Task: estimate the PBEsol result for Si: the Si(001) surface with 1 P and 2 H added, and 2 Si removed, structure 76574b.
Answer: total energy change from the initial state -0.29 eV